Calculated properties

ωB97M-V//ωB97X-D3(BJ) predicts that the gas-phase ligand exchange Pt(CH2CHCH2)2 + AlH3 → PtH(CH2CHCH2) + AlH2(CH2CHCH2) has an Eckart tunnelling correction κ for the highest-energy TS at 100 °C of 1, an Eckart tunnelling correction κ for the highest-energy TS at 200 °C of 1, an Eckart tunnelling correction κ for the highest-energy TS at 300 °C of 1 and an Eckart tunnelling correction κ for the highest-energy TS at 400 °C of 1.

ωB97M-V//ωB97X-D3(BJ) gives the gas-phase protolysis Rh(C2H4)2(acac) + PH3 → Rh(C2H4)2(PH2) + Hacac (Hacac: acetylacetone (enol), acac: acetylacetonate) an Eckart tunnelling correction κ for the highest-energy TS at 100 °C of 1, an Eckart tunnelling correction κ for the highest-energy TS at 200 °C of 1, an Eckart tunnelling correction κ for the highest-energy TS at 300 °C of 1 and an Eckart tunnelling correction κ for the highest-energy TS at 400 °C of 1.

ωB97M-V//ωB97X-D3(BJ) predicts that the bimolecular gas-phase exchange ScBr3 + SiCl(CH3)3 → ScBr2Cl + SiBr(CH3)3 has an Eckart tunnelling correction κ for the highest-energy TS at 100 °C of 1, an Eckart tunnelling correction κ for the highest-energy TS at 200 °C of 1, an Eckart tunnelling correction κ for the highest-energy TS at 300 °C of 1 and an Eckart tunnelling correction κ for the highest-energy TS at 400 °C of 1.

ωB97M-V//ωB97X-D3(BJ) predicts that the gas-phase protolysis InCp + HBr → InBr + CpH has an Eckart tunnelling correction κ for the highest-energy TS at 100 °C of 1.8, an Eckart tunnelling correction κ for the highest-energy TS at 200 °C of 1.5, an Eckart tunnelling correction κ for the highest-energy TS at 300 °C of 1.3 and an Eckart tunnelling correction κ for the highest-energy TS at 400 °C of 1.2.